## Al2 As1 B2 N2 P1 (space group P-6m2), +3.6% shear, axes [11-20] and [0001]
PBE+D3(BJ) results
lowest Γ-point phonon frequency excluding acoustic modes (imaginary reported as negative): -101.5 cm⁻¹